r2SCAN+D3(BJ) predicts that In2PAs (space group P3m1) (remark: doubtful: it includes the strain energy of another functional's geometry) has a formation energy of -0.35 eV/atom. r2SCAN+rVV10 predicts that KScHf₂O₆ (space group Amm2, no. 38) (remark: doubtful: it includes the strain energy of another functional's geometry) has a formation energy of -3.40 eV/atom. rev-vdW-DF2 gives W₂SSe₃ (space group P-6m2, no. 187) a formation energy of -0.65 eV/atom. DFT (PBE) gives Cu₂SSe (space group P3m1, no. 156) a formation energy of -0.17 eV/atom. r2SCAN meta-GGA gives WIrO₆ (space group P4/mmm, no. 123) (remark: doubtful: it includes the strain energy of another functional's geometry) a formation energy of -1.37 eV/atom. revPBE predicts that CaPbAl₄S₈ (space group P422, no. 89) (remark: doubtful: it includes the strain energy of another functional's geometry) has a formation energy of -1.24 eV/atom. DFT-LDA predicts that In₂PSb (space group Pmm2, no. 25) (remark: doubtful: it includes the strain energy of another functional's geometry) has a formation energy of -0.08 eV/atom. DFT (PBEsol) predicts that Co₂PtNi₉ (space group P4/mmm, no. 123) has a formation energy of -0.01 eV/atom.